transition-state theory on optB88-vdW//r2SCAN+rVV10 gives the reaction Mo(NMe2)4 → C8H23MoN4* + H* (by C-H scission; Mo(NMe2)4 = tetrakis(dimethylamido)molybdenum) at a full inhibitor layer of bis(dimethylamino)dimethylsilane (bound by SiMe2(NMe2)2 → SiC4H12N* + C2H6N*; 1.3 per nm²) on bare W(110) (1.48 nm² cell, gas at 10 Pa) (remark: not checked against measurements; assumes that the H is carried off; with estimated vibrations) a log10(net TOF / s⁻¹) at 150 °C, without competing reactions of -17.2, a log10(net TOF / s⁻¹) at 250 °C, without competing reactions of -15.1 and a log10(net TOF / s⁻¹) at 350 °C, without competing reactions of -13.7. transition-state theory on optB88-vdW//r2SCAN+rVV10 gives the reaction [C5H9O2]* + Hf(NMe2)4 → NMe2* + [C5H9O2]Hf(NMe2)3* (Hf(NMe2)4 = tetrakis(dimethylamido)hafnium) at a full inhibitor layer of pivalic acid (bound by tBuCOOH → C5H9O2* + ½ H2; 3.8 per nm²), less one molecule per cell, on bare (0001) face of ruthenium (1.57 nm² cell, gas at 10 Pa) (remark: not checked against measurements; a chelated product may be lower; a product has no bond to the surface, and might desorb; the product can fall back, so it assumes a further step that takes 1 s; with estimated vibrations) a log10(net TOF / s⁻¹) at 150 °C, without competing reactions of -17.4, a log10(net TOF / s⁻¹) at 250 °C, without competing reactions of -15.3 and a log10(net TOF / s⁻¹) at 350 °C, without competing reactions of -14.0.